First-principles data

Within r²SCAN, NaAg₂ [Fd3̄m] is found to have a density of 6.39 g/cm³, an energy above competing phases of -43 meV/atom, a cohesive energy of 2.35 eV/atom and a states at Fermi level of 0.27 per eV per atom.
Within r2SCAN+rVV10, Sr2Cu2In [Immm] is found to have a density of 5.53 g/cm³, an energy above competing phases of 54 meV/atom, a cohesive energy of 3.17 eV/atom and a states at Fermi level of 0.51 per eV per atom.